Calculations on v_Sc^{×} (site 1 of 3) in Sc5N4 (R-3m) (36-atom cell, N-rich growth conditions) with SevenNet-0 (machine-learned potential) yield a ΔE_f of 2.49 eV.

With PBEsol, we obtain for a neutral Sb-on-Hf antisite in La3HfSb5 (P63/mcm) (36-atom cell, from the pure elements) a ΔE_f of 2.65 eV.

With GAM, we obtain for v_Te^{×} in BaGa2Se2Te2 (Cccm) (42-atom supercell, referenced to the pure elements) (remark: doubtful: it includes the strain energy of another functional's geometry) a ΔE_f of 1.64 eV.

Calculations on a neutral Sc-on-La antisite in LaScCu4 (P6/mmm) (24-atom cell, from the pure elements) with r²SCAN+SOC (remark: doubtful: it includes the strain energy of another functional's geometry) yield a ΔE_f of 0.66 eV.

Calculations on a neutral N vacancy (next to 3 Hf and 1 Ti) in HfTiN2 (R3m) (28-atom cell, from the pure elements) with HSE06 (remark: doubtful: it includes the strain energy of another functional's geometry) yield a ΔE_f of 3.38 eV.

With PBEsol, we obtain for H_i^{×} in rock salt YbP (32-atom cell, P-rich growth conditions) a ΔE_f of -0.21 eV.

With r2SCAN, we obtain for v_Nb^{×} (site 3 of 3) in Nb10Si6C (P-31m) (34-atom supercell, referenced to the pure elements) a ΔE_f of 3.77 eV.

With optB88-vdW, we obtain for a neutral Hf vacancy in Tl2PbHfSe4 (C2/c) (32-atom cell, from the pure elements) (remark: doubtful: it includes the strain energy of another functional's geometry) a ΔE_f of 6.84 eV.

With MACE-MPA-0 (machine-learned potential), we obtain for a neutral Pt vacancy (site 1 of 2) in HfTiPt2Se8 (P2/m) (24-atom cell, from the pure elements) (remark: doubtful: it includes the strain energy of another functional's geometry) a ΔE_f of 3.25 eV.

With AM05, we obtain for a neutral O vacancy (next to 2 Nb) in Ca2Nb3O8 (C2/m) (26-atom cell, from the pure elements) (remark: doubtful: it includes the strain energy of another functional's geometry) a ΔE_f of 5.99 eV.

With MS-B86bl, we obtain for a neutral Al vacancy in Pt2Cu2Al (R-3m) (35-atom cell, from the pure elements) (remark: doubtful: it includes the strain energy of another functional's geometry) a ΔE_f of 1.08 eV.

With r²SCAN+rVV10, we obtain for Y_i^{×} in Chevrel-phase YMo6S8 (30-atom supercell, referenced to the pure elements) a ΔE_f of -0.99 eV.